Computed values

HfSiO4 [I4_1/amd, No. 141], Hf-site Sn (Sn_{Hf}), charge -1, spin 1/2, about D2d symmetry, nucleus: Sn with 8 O at 2.20 to 2.40 Å, part of the defect and with the most spin
functional: PBEsol on HSE06 geometries
remark: this charge is never the stable one
spin density integrated over the atom's Voronoi cell: 0.404 electrons

InAlP2 [P-4m2], Pt on In's site
functional: r²SCAN with HSE06 band edges
lowest stable charge state: -2 e

gaseous Sn(OtBu)2, name: bis(tert-butoxo)tin
functional: binary-encounter-Bethe (BEB) theory on Hartree-Fock orbitals with an ωB97M-V threshold
remark: this method missed its lab check
peak electron-impact total ionization cross section (TICS): 27.5 Å²

MgZnO2:Hf (space group Pmc2₁) with Hf substituting 6.25% of Mg, [Hf_Mg] = 1.3×10²¹ cm⁻³, ordered alloy, periodic array of neutral dopants, at the undoped r2SCAN lattice, site symmetry m
functional: r²SCAN
remark: not checked against measurements
average Hf nearest-neighbor distance: 1.962 Å
shortest Hf nearest-neighbor distance: 1.960 Å
largest first-shell Hf–neighbor separation: 1.966 Å
off-centre displacement of hafnium: 0.08 Å
avg. NN bond length of the replaced host atom (undoped): 1.964 Å

free-standing (101) slab of polar orthorhombic (Pca21) Hf0.5Zr0.5O2 with 8 cation layers, polar axis c, Hf and Zr in alternate planes, with 3 H2O taken up on each face and 1 × (H⁺ taken off on the positive face and H⁺ added on the negative face) per 37 Å² cell
functional: one-shot HSE06 on r²SCAN+rVV10 orbitals and geometries
remark: not checked against measurements; sensitive to the arrangement of H; the k-mesh can miss a band edge
electron affinity (EA) on the face with negative polarisation charge: 0.86 eV

gaseous Si(tBu)F2, name: (tert-butyl)difluorosilicon
functional: binary-encounter-Bethe (BEB) theory on Hartree-Fock orbitals with an ωB97M-V threshold
remark: this method missed its lab check
peak electron-impact total ionization cross section (TICS): 14.4 Å²

bare (001) surface of C54-TiSi2, surface Ti atom (bonded to 8 Si, and to F of the adsorbate; level with the adsorbate-free surface's top heavy atom) beside intact adsorbed CH3F, coverage 0.64 per nm²
functional: PBEsol ΔSCF on r²SCAN+rVV10 geometries
remark: its lab check passed, but had no case like this; the thin slab distorts; the surface is metastable, as it has a lower form
Ti 2p3/2 BE shift from the substrate signal: 0.59 eV

amorphous Ga-Zn-O with Ga:Zn = 2:1, O atom (bonded to 1 Ga and 2 Zn; 2.30 Å from the defect) at an O vacancy (charge +2; the missing O was bonded to 2 Ga and 2 Zn; nearest metals Ga at 2.2 Å, Zn at 2.4 Å, Ga at 2.4 Å, Zn at 2.7 Å and Zn at 2.8 Å)
functional: HSE06 on r²SCAN geometries
remark: such values missed their lab check; a learned potential made the glass
NQCC C_Q for ¹⁷O: 5.57 MHz

vanadium on Mo's site beside O on Se's site in free-standing monolayer 2H-MoSe2
functional: HSE06
equilibrium charge state at midgap: -1 e
highest thermodynamically stable charge state: 0.00 e
most negative stable charge state: -1 e

fluorine-assisted activation H2* + F* → HF* + H* on Ir(211) precovered with 14.6 F per nm², 1.09 nm² cell
functional: r²SCAN+rVV10//rev-vdW-DF2
remark: the same calculation in rev-vdW-DF2 missed its lab check on clean surfaces' barriers; the layer has a lower arrangement that the search missed; the layer rearranges into a higher form than its reference, and a lower one may exist; the clean surface's value is doubtful; the clean surface was searched harder than the layer; it binds differently on the clean surface; the top lies below the separated reactants or products
change in apparent activation energy relative to the clean surface, both measured from the gas phase: 1.00 eV

In-Ga-Zn oxide (amorphous, 3:2:1 metal atomic ratio), In atom (bonded to 5 O and 1 H; to 6 O without the defect; 2.24 Å from the defect) at an O vacancy holding one H (charge +1; as H on metal; the missing O was bonded to 4 In; nearest metals In at 2.0 Å, In at 2.2 Å, In at 2.2 Å, In at 2.3 Å and Ga at 3.3 Å)
functional: HSE06 on r²SCAN geometries
remark: such values missed their lab check, which had only other elements; a learned potential made the glass
¹¹⁵In nuclear quadrupole coupling constant (C_Q): 351 MHz

W2C [P-31m], interstitial Rh
functional: RPBE on r²SCAN geometries
remark: not checked against measurements
heat of solution of Rh from bulk rhodium: 4.03 eV

elementary step cyclo-CH(O)CHCHCHCH* → (Cp)* + O* over Cu(111)
functional: rev-vdW-DF2
TS O···C distance (bond cleavage): 1.87 Å
abs(ν_imag) at the TS, rigid slab: 436 cm-1
transition-state net Bader charge of the adsorbate: -0.85 e
change in forward activation energy on including zero-point energy: -0.04 eV

α-cristobalite SiO2(101) with 4.9 single silanols per nm², reaction O-H* + BCl3 + MeNH2 → O-BCl2* + MeNH2·HCl (first ligand exchange), 1.63 nm² cell
functional: HSE06-D3(BJ)//r²SCAN+rVV10
remark: r2SCAN+rVV10 missed its lab check on barriers; a barrierless path may exist; a higher saddle may lie on the way; the saddle covers only a later part of the step
barrier height relative to the starting point of the path: 0.21 eV
TS energy relative to isolated reactants: -2.51 eV
overall activation energy (maximum energy increase from any state to any later state, including desorption): 1.47 eV

a 4-layer stack of GaS in AbbA CaaC AbbA BccB stacking, sites lettered from the bottom, anions in capitals
functional: rev-vdW-DF2
remark: not checked against measurements
mean on-site electrostatic potential of layer 2 with respect to that of layer 1 (layers labeled from the bottom): 22.8 mV
mean on-site electrostatic potential of layer 3 with respect to that of layer 2 (layers labeled from the bottom): -16.1 mV
mean on-site electrostatic potential of layer 4 with respect to that of layer 3 (layers labeled from the bottom): -22.7 mV

La diffusion along the Σ5 (210)[001] symmetric tilt grain boundary in fcc Rh
functional: PBEsol
remark: the same calculation in r2SCAN missed its lab check; may depend on the cell's width
change in diffusion activation energy from bulk to boundary (direction of lowest activation energy): 0.40 eV
Q_gb − Q_v + E_seg (minimum over directions, E_seg < 0 for segregation): -2.92 eV